DFT results

Formula	System	Method	Remark	NQCC C_Q for ¹⁷O [MHz]
amorphous InGaZnO4 (cooled at 270 K/ps)	O atom (bonded to 1 In, 1 Ga and 1 Zn; to 2 In, 1 Ga and 1 Zn without the defect; 2.84 Å from the defect) at an O vacancy holding two H (charge 0; as two H on metals; the missing O was bonded to 2 Ga and 1 Zn; nearest metals Zn at 1.8 Å, Ga at 2.0 Å, Ga at 2.2 Å, In at 3.6 Å and Zn at 3.7 Å)	LAK on r2SCAN geometries	such values missed their lab check; a learned potential made the glass; includes a lasting rearrangement of the glass	4.40